DFT results

Calculations on anatase-type SnO2 in I41/amd with MACE-MPA-0+D3(BJ) (machine-learned potential) yield an energy relative to the P6222 phase of -393.1 meV per atom.
With GFN1-xTB (tight binding), we obtain for orthorhombic hafnium titanium oxide HfTi3O8 in Cmmm (uniaxial strain ε = +1% along [100]) a cell volume per atom of 10 Å3/atom.
Calculations on rhombohedral hafnium tantalum niobium carbide HfTa2NbC4 in R3m with GGA-PBEsol yield an E_f of -0.8 eV atom⁻¹.
Calculations on paraelectric LiTaO3 (P = 16 GPa) with r²SCAN yield a directionally averaged hole effective mass (harmonic mean) of 0.699 m_0.